rev-vdW-DF2//r²SCAN+rVV10 gives the removal of one surface atom as SnBr4(g) on hydroxylated rutile SnO2(110), with 4.7 terminal OH and 4.7 bridging OH per nm², after replacing 4.7 OH per nm² by Br (1.29 nm² cell) (remark: not checked against measurements; an upper bound; sensitive to the slab's thickness) a removal energy at the easiest site found, with any ligands taken from the surface of 4.97 eV. RPBE//r²SCAN+rVV10 predicts that the removal of one surface atom as Ga(g) on clean GaAs(110) surface after uptake of 2.2 O atoms/nm² (1.35 nm² cell) (remark: not checked against measurements; a rebuilt layer, which a real surface needn't reach; an upper bound) has a removal energy at the easiest site found, with any ligands taken from the surface of 5.29 eV. HSE06//r²SCAN+rVV10 gives the removal of one surface atom as H2O(g) on hydroxylated monoclinic ZrO₂(001) with 7.5 μ-OH per nm², after adsorbing 5.6 HCl/nm² (1.07 nm² cell) (remark: not checked against measurements; a rebuilt layer, which a real surface needn't reach; an upper bound) a removal energy at the easiest site found, with any ligands taken from the surface of 0.94 eV. rev-vdW-DF2//r²SCAN+rVV10 gives the removal of one surface atom as MoBr4(g) on molybdenum (100) surface, bare before adsorption, with 15.2 × 10¹⁴ Br atoms/cm² adsorbed (0.79 nm² cell) (remark: not checked against measurements; a rebuilt layer, which a real surface needn't reach; an upper bound; r2SCAN+rVV10's magnetism here may be an artefact) a removal energy at the easiest site found, with any ligands taken from the surface of 1.62 eV. r²SCAN+rVV10 gives the removal of one surface atom as SiBr4(g) on initially bare Si(111), with adatoms and rest atoms (2×2), after adsorbing 11.7 Br per nm² (1.53 nm² cell) (remark: not checked against measurements; a rebuilt layer, which a real surface needn't reach; an upper bound; this coverage is unstable against its neighbours, or a lower structure was missed) a removal energy at the easiest site found, with any ligands taken from the surface of 0.80 eV. r²SCAN+rVV10 predicts that the removal of one surface atom as NH3(g) on AlN(0001), with OH on three in four of the top Al atoms and H2O on the rest, after adsorbing 1.0 HF per nm² (1.00 nm² cell) (remark: not checked against measurements; a rebuilt layer, which a real surface needn't reach; an upper bound; the polar slab has an unscreened field; the starting surface has a lower form) has a removal energy at the easiest site found, with any ligands taken from the surface of 1.14 eV. r²SCAN+rVV10 gives the removal of one surface atom as RhBr3(g) on rhodium (111) surface, bare before adsorption, with 4.0 × 10¹⁴ Br atoms/cm² adsorbed (0.75 nm² cell) (remark: not checked against measurements; an upper bound; its electronic state is in doubt; r2SCAN+rVV10's magnetism here may be an artefact) a removal energy at the easiest site found, with any ligands taken from the surface of 8.92 eV. rev-vdW-DF2//r²SCAN+rVV10 gives the removal of one surface atom as H2O(g) on initially bare amorphous Al2O3, after adsorbing 2.7 HBr per nm² (1.11 nm² cell) (remark: not checked against measurements; a rebuilt layer, which a real surface needn't reach; an upper bound; one patch of a glass that a learned potential made) a removal energy at the easiest site found, with any ligands taken from the surface of 2.21 eV.